Simulation summary

Within BEEF-vdW on rescaled rev-vdW-DF2 geometries, F out-diffusion at the Al/Ir-terminated IrAl(110) surface (the most weakly bound atom of an adsorbed layer of 5.9 F atoms/nm² (3 per cell), with the others left on the surface, from its most stable site up to 2.15 Å deep to that on the surface) (remark: not checked against measurements; a whole plane shifted sideways, so it may depend on the slab's size; the saddle leads to a state with another adatom moved) is found to have an overall energy barrier without zero-point correction of 0.03 eV. Within r²SCAN on r²SCAN+rVV10 geometries, an F atom (bonded to Si of the surface; one of 3 alike) of reacted NF3 (split into N (on N) and 3 × F (on Si)) on beta-Si₃N₄ (0001) (clean surface) (coverage 0.67 per nm²) (remark: the surface is metastable, as it has a lower form; other products may be lower) is found to have a Bader charge on F in the ground state of -0.84 e, a q_Bader(F) with the core hole (hole charge included) of -0.02 e, a core-hole-induced increase in the adsorbate's Bader electron count (overestimates CT) of 0.19 and a CLS_max − CLS_min for F 1s over like atoms (initial state) of 0.24 eV. Within r²SCAN+rVV10, fluorinated anatase TiO2(101), with 5.2 terminal F and 5.2 bridging F per nm², after adsorbing 3.4 HF per nm² (1.16 nm² cell) (remark: a rebuilt layer, which a real surface needn't reach; from a provisional projection) is found to have a bond-averaged F-Ti ICOHP for added F atoms with Ti coordination number 1 of -5.86 eV and a ⟨ICOBI⟩(F–Ti), added F, CN_Ti = 1 of 0.87. F_i defect in amorphous In-Ga-Zn oxide, cation ratio In:Ga:Zn = 2:1:3 (charge -1, as a fluoride ion, with F bonded to Zn at 2.09 Å, In at 2.27 Å, In at 2.37 Å) was studied in r2SCAN (remark: a learned potential made the glass), where its maximum harmonic wavenumber ν̃_max of the defect atoms, host held fixed equals 358 cm^-1 and its Bader charge of that F equals -0.81 e. Ru migration by the interstitial mechanism in Ta5N6 [P63/mcm] was studied in optB86b-vdW on r²SCAN geometries (remark: not checked against measurements; a lower path may be missing; may be a little too low, as the path may rely on the cell's periodic images), where its barrier to migration parallel to the (001) plane equals 3.30 eV, its upper bound on the 3D migration barrier equals 4.91 eV and its formation energy of the highest transition state for Ru migration, referenced to bulk Ru equals 7.37 eV. Within transition-state theory on HSE06-D3(BJ)//r²SCAN+rVV10, the reaction GeH4(g) + H* → GeH3* + H2(g) (exchange with a surface group; the molecule's H atom bonds to the surface group's H atom, and the rest of the molecule stays on the surface) at a surface In atom on H-covered InN(0001) (H on three top atoms in four, 1.30 nm² cell) (remark: not checked against measurements) is found to have a log10 of the reaction rate per free site in s⁻¹ from the gas at 1 Torr and 400 °C of 1.7, a log10 of the reaction rate per free site in s⁻¹ from the gas at 1 Torr and 550 °C of 2.0, a log10 of the reaction rate per free site in s⁻¹ from the gas at 1 Torr and 700 °C of 2.3, a lg(k/s⁻¹), adsorbed state → TS, at 400 °C of 5.8, a lg(k/s⁻¹), adsorbed state → TS, at 550 °C of 6.9 and a lg(k/s⁻¹), adsorbed state → TS, at 700 °C of 7.6. The reaction O-AsCl2* + H2O → O-AsCl(OH)* + HCl (co-reactant's ligand exchange; following O-H* + AsCl3 → O-AsCl2* + HCl; the grafted As is bonded to one O of the surface) on α-cristobalite SiO2(101) with 4.9 single silanols per nm² (1.63 nm² cell) was studied in HSE06-D3(BJ)//r²SCAN+rVV10 (remark: r2SCAN+rVV10 missed its lab check on barriers; a higher saddle may lie on the way), where its E_act (adsorbed reactants → TS) equals 1.01 eV, its transition-state energy relative to the separated reactants equals 0.24 eV, its reverse barrier height measured from the adsorbed product state equals 0.34 eV and its overall energy barrier including desorption (largest rise from any state to a subsequent one) equals 1.08 eV. Within PBEsol ΔSCF on HSE06 geometries, a Zr atom (bonded to 6 O at 1.96 to 2.43 Å; 2.6 Å from the defect's centre; 1.5 Å into the orthorhombic Hf0.5Zr0.5O2 from the interface) at an O vacancy with added 2 H (charge +4; 0.4 Å into the amorphous SiO2 from the interface) in a stack of amorphous SiO₂ with an orthorhombic Hf₀.₅Zr₀.₅O₂(100) overlayer (remark: atoms' shifts narrowly missed their lab check; one small model of the interface; the alloy is an ordered stand-in; the passivant doesn't stay bonded at the defect; a final state kept from drawing electrons into an empty level) is found to have a chemical shift of the Zr 3d line relative to its mean in defect-free orthorhombic Hf₀.₅Zr₀.₅O₂ of 1.46 eV, an initial-state part of the Zr 3d shift relative to the mean line inside the orthorhombic Hf₀.₅Zr₀.₅O₂ without the defect of 1.48 eV and a final-state (screening) component of the Zr 3d binding-energy shift with respect to the mean peak position inside the orthorhombic Hf₀.₅Zr₀.₅O₂ without the defect of -0.02 eV.